First-principles data

According to DFT-LDA, Hf0.5Zr0.5O2 with the monoclinic P21/c structure, La acceptors on 12.5% of the cation sublattice, O-site vacancies (3.12%) providing charge compensation (film constrained in plane to the (001) net of the polar phase, biaxially strained by +2%, own lowest-energy orientation, alloy modeled by one Hf14Zr14La4O62 SQS) (remark: not checked against measurements) has a mean static permittivity (at fixed strain) of 19.4, a static permittivity normal to the film (at fixed strain, with its long axis in the film's plane and its twofold axis in the film's plane) of 21.6, a mean optical permittivity of 5.04, a lowest principal static permittivity (at fixed strain) of 17.0, a middle principal static permittivity (at fixed strain) of 19.7 and a highest principal static permittivity (at fixed strain) of 21.6.

According to GGA-PBEsol, vacancy-compensated Ga-doped Pca2₁ Hf0.5Zr0.5O2, Ga on 6.25% of cation sites and vacancies on 1.56% of O sites (stress-free, Hf15Zr15Ga2O63 SQS supercell, one configuration) has a mean static permittivity (at fixed strain) of 25.9, a static permittivity along the long axis a (at fixed strain) of 21.5, a static permittivity along b (at fixed strain) of 27.0 and a static permittivity along the polar axis c (at fixed strain) of 29.2.

At the DFT-LDA level, perovskite (BaTiO3)_8 containing 3 substitutional Sn at Ti positions (one quasi-random cell, stress-free, space group Cm, pseudocubic axes a ≤ b ≤ c, single domain at 0 K and fixed strain) (remark: the same calculation in r2SCAN+rVV10 missed its lab check; the cell is polar, so this may be a frozen ferroelectric's response) shows a mean static permittivity of 36.1, a static permittivity along a of 35.3, a static permittivity along b of 36.4 and a static permittivity along c of 36.4.

According to DFT-LDA, tetragonal (P42/nmc) HfO2 with Sm on 12.5% of the cation sites and compensating vacancies on 3.12% of the O sites (stress-free, one quasi-random Hf28Sm4O62 cell) (remark: the same calculation in r2SCAN+rVV10 missed its lab check; the tetragonal cell is distorted, and is tetragonal only on average; nearer to cubic than to tetragonal) has a mean static permittivity (at fixed strain) of 29.6, a lowest principal static permittivity (at fixed strain) of 24.8, a middle principal static permittivity (at fixed strain) of 29.4 and a highest principal static permittivity (at fixed strain) of 34.7.